Calculated properties

Crystal; Symmetry; Case; Method; Remark; Result
trigonal Pb3Ge2Sn; P3m1, No. 156; -; revPBE+SOC; -; N(E) within ~0.2 eV of E_F 0.218 states/eV per atom
hexagonal Hf2S; P63/mmc, No. 194; under biaxial strain of -2.4% in the (0001) plane; AM05; -; N(E) within ~0.2 eV of E_F 0.476 states/eV per atom
tetragonal ZnPb2; I4/mcm, No. 140; -; DFT (PBE); -; N(E) within ~0.2 eV of E_F 0.427 states/eV per atom
trigonal CoNi2Si6; P-3m1, No. 164; -; PW91; -; N(E) within ~0.2 eV of E_F 0.205 states/eV per atom
rhombohedral Au2AsCl; R3m, No. 160; -; PBEsol+D4; -; "N(E) within ~0.2 eV of E_F 0.311 states/eV per atom; average band velocity magnitude at E_F 5.264 10⁵ m/s"
tetragonal FeGa2Te4; P-42m, No. 111; under biaxial strain of +2% in the (001) plane; r2SCAN meta-GGA; not the ground state; "N(E) within ~0.2 eV of E_F 0.039 states/eV per atom; electron spin polarization in an energy window around E_F -34.05 %; largest local magnetic moment (spin contribution) 3.257 μB"
rhombohedral Ga2PSb; R3m, No. 160; -; revPBE+D3(BJ); -; N(E) within ~0.2 eV of E_F 0.032 states/eV per atom
PtB; P63/mmc; -; optB88-vdW; -; "N(E) within ~0.2 eV of E_F 0.391 states/eV per atom; average band velocity magnitude at E_F 5.965 10⁵ m/s"
trigonal Ge2Ga2Te5; P-3m1, No. 164; under biaxial strain of +1.5% in the (0001) plane; DFT (PBEsol); doubtful; N(E) within ~0.2 eV of E_F 0.376 states/eV per atom
orthorhombic Ru4IrNi3; Fmm2, No. 42; under biaxial strain of -3% in the (010) plane; DFT (PBE); -; N(E) within ~0.2 eV of E_F 1.357 states/eV per atom
hexagonal CoSi; P63/mmc, No. 194; -; DFT-LDA; -; "N(E) within ~0.2 eV of E_F 0.487 states/eV per atom; average band velocity magnitude at E_F 5.485 10⁵ m/s"
NbMo; Cmmm; +1.5% biaxial strain in the (100) plane; DFT-LDA; -; "N(E) within ~0.2 eV of E_F 0.627 states/eV per atom; average band velocity magnitude at E_F 7.692 10⁵ m/s; E(ε) − E(0) 9.614 meV/atom; half-trace of the in-plane stress tensor (compression negative) 6.383 GPa"
trigonal CuGaO2; P3m1, No. 156; at 6 GPa; r2SCAN+D4; doubtful: the average over energy may be far from the value at the Fermi level itself, and can even change the other way; N(E) within ~0.2 eV of E_F 0.377 states/eV per atom
NiCuSe2S2; P2/m; +0.5% uniaxial strain along [001]; DFT (PBE); -; N(E) within ~0.2 eV of E_F 0.579 states/eV per atom
2H-VSe2; P63/mmc; -; PBE+D3(BJ); -; "N(E) within ~0.2 eV of E_F 0.386 states/eV per atom; electron spin polarization in an energy window around E_F -31.94 %; largest local magnetic moment (spin contribution) 0.831 μB; E − E_1T -5.19 meV/atom"
orthorhombic WMo3; Pmma, No. 51; ε_[001] = +3.6%, uniaxial; DFT-LDA; -; N(E) within ~0.2 eV of E_F 0.592 states/eV per atom
trigonal RuCoNiSi6; P3m1, No. 156; under biaxial strain of -1.5% in the (0001) plane; DFT (PBEsol); -; N(E) within ~0.2 eV of E_F 0.367 states/eV per atom
hexagonal HfW2MoN4; P-6m2, No. 187; -; MS2; -; N(E) within ~0.2 eV of E_F 0.386 states/eV per atom
tetragonal ZrCu; P4/nmm, No. 129; -; PBE+SOC; -; "N(E) within ~0.2 eV of E_F 0.591 states/eV per atom; average band velocity magnitude at E_F 4.721 10⁵ m/s"
trigonal Si3CGe2; P3m1, No. 156; under biaxial strain of -1.5% in the (10-10) plane; DFT (PBEsol); -; "N(E) within ~0.2 eV of E_F 0.147 states/eV per atom; half-trace of the in-plane stress tensor (compression negative) -3.118 GPa"
hexagonal OsNBr; P-6m2, No. 187; -; DFT (PBEsol); -; N(E) within ~0.2 eV of E_F 0.849 states/eV per atom
monoclinic PtAgCu2; P2/m, No. 10; under biaxial strain of +2% in the (001) plane; DFT (PBE); -; "N(E) within ~0.2 eV of E_F 0.326 states/eV per atom; average band velocity magnitude at E_F 7.654 10⁵ m/s"
tetragonal Cs2AuAlI6; P4/mmm, No. 123; -; r2SCAN meta-GGA; doubtful; N(E) within ~0.2 eV of E_F 0.086 states/eV per atom
InVP2Br2; P-6m2; -1% biaxial strain in the (0001) plane; PBE+D3(BJ); -; "N(E) within ~0.2 eV of E_F 0.572 states/eV per atom; E(ε) − E(0) 1.930 meV/atom; half-trace of the in-plane stress tensor (compression negative) -1.298 GPa"